DD-PBE0 on HSE06 geometries run on h-boron nitride, Be replacing B adjacent to a missing N atom (Be_{B}–v_{N}), at the measured lattice, charge +1, spin 1/2, about Cs symmetry, nucleus: B with 3 N at 1.43 to 1.48 Å, 2.39 Å from the atom with the most spin, mean of 2 alike (remark: this charge is never the stable one) finished: ¹¹B Fermi contact term A_iso = 11.5 MHz, dipolar hyperfine coupling T of ¹¹B (A∥ = a_iso + 2T) = 1.72 MHz, C_Q(¹¹B) = 3.60 MHz, spin-up minus spin-down electron count in the atom's Voronoi cell = 0.012 electrons